Simulation summary

Formula; Case; Theory; Remark; Bader charge of the reacting O atom at the transition state [e]; Bader charge of the reacting H atom at the transition state [e]; Bader charge of the reacting Mo atom at the transition state [e]; Bader charge of the reacting N atom at the transition state [e]
amorphous SiO2 with 4.1 OH/nm²; "reaction O-H* + Mo(NtBu)2(NMe2)2 → O-Mo(NtBu)2(NMe2)* + HNMe2 (Mo(NtBu)2(NMe2)2 = bis(tert-butylimido)bis(dimethylamido)molybdenum) at a full inhibitor layer of acetic acid (bound by AcOH + OH* → C2H3O2* + H2O; 3.4 per nm²), less one molecule per cell,, 1.45 nm² cell"; r2SCAN+rVV10; "an unconfirmed saddle; one patch of a glass that a learned potential made; the slab has a lower form"; -1.55; 0.58; 2.25; -1.19